DFT results

1. the gas-phase oxidative addition PtCl2(CO)2 + HI → PtHCl2I(CO)2: transition-state theory with Eckart tunneling on PBE0-D3(BJ)//ωB97X-D3(BJ) (remark: the same calculation in ωB97M-V missed its lab check on rates; may be far slower at low pressure) log10 of the high-pressure-limit rate constant (cm³ molecule⁻¹ s⁻¹) at 100 °C -29.3, log10 of the high-pressure-limit rate constant (cm³ molecule⁻¹ s⁻¹) at 200 °C -25.9, log10 of the high-pressure-limit rate constant (cm³ molecule⁻¹ s⁻¹) at 300 °C -23.6, log10 of the high-pressure-limit rate constant (cm³ molecule⁻¹ s⁻¹) at 400 °C -22.0
2. the gas-phase reaction HfCpCl3 + Si(OH)2(OSiH3)2 → Hf(OSi(OH)(OSiH3)2)CpCl2 + HCl, second reactant: a molecular model of a geminal silanol; surface modeled: silica: transition-state theory with Eckart tunneling on r²SCAN-D4//ωB97X-D3(BJ) (remark: not checked against measurements; overstated, as the saddle lies below the reactants) log10 of the high-pressure-limit rate constant (cm³ molecule⁻¹ s⁻¹) at 100 °C -16.9, log10 of the high-pressure-limit rate constant (cm³ molecule⁻¹ s⁻¹) at 200 °C -17.1, log10 of the high-pressure-limit rate constant (cm³ molecule⁻¹ s⁻¹) at 300 °C -17.2, log10 of the high-pressure-limit rate constant (cm³ molecule⁻¹ s⁻¹) at 400 °C -17.2
3. homogeneous gas-phase addition reaction Ir(acac)(1,5-COD) + H2 → IrH2(acac)(1,5-COD), acac: acetylacetonate, cod: 1,5-cyclooctadiene: transition-state theory with Eckart tunneling on r²SCAN-D4//ωB97X-D3(BJ) (remark: the same calculation in ωB97M-V missed its lab check on rates; may be far slower at low pressure) log10 of the high-pressure-limit rate constant (cm³ molecule⁻¹ s⁻¹) at 100 °C -18.8, log10 of the high-pressure-limit rate constant (cm³ molecule⁻¹ s⁻¹) at 200 °C -17.4, log10 of the high-pressure-limit rate constant (cm³ molecule⁻¹ s⁻¹) at 300 °C -16.4, log10 of the high-pressure-limit rate constant (cm³ molecule⁻¹ s⁻¹) at 400 °C -15.8
4. the gas-phase reaction Al(CH3)3 + Si(OH)(OSiH3)3 → Al(CH3)2(OH) + Si(CH3)(OSiH3)3, second reactant: a molecular model of a lone silanol; surface modeled: silica: transition-state theory with Eckart tunneling on ωB97M-V//ωB97X-D3(BJ) (remark: not checked against measurements) log10 of the high-pressure-limit rate constant (cm³ molecule⁻¹ s⁻¹) at 100 °C -19.9, log10 of the high-pressure-limit rate constant (cm³ molecule⁻¹ s⁻¹) at 200 °C -19.2, log10 of the high-pressure-limit rate constant (cm³ molecule⁻¹ s⁻¹) at 300 °C -18.7, log10 of the high-pressure-limit rate constant (cm³ molecule⁻¹ s⁻¹) at 400 °C -18.3